crystal & space group & case & functional & remark & activation energy for Zr-vacancy-mediated diffusion at equilibrium under Zr-rich conditions, referenced to the most stable site [eV] & equilibrium activation energy Q for diffusion via Zr vacancies in the B-rich limit, measured from its lowest-energy site [eV] \\
\hline
ZrB₂ & P6/mmm & Sb dissolved, chemical potentials bounded by the elemental phases or spontaneous vacancy formation, competing compounds not considered & optB86b-vdW on r2SCAN geometries & the same calculation in r2SCAN missed its lab check; may not be converged with the cell's size; this route is in doubt & 11.23 & 6.53 \\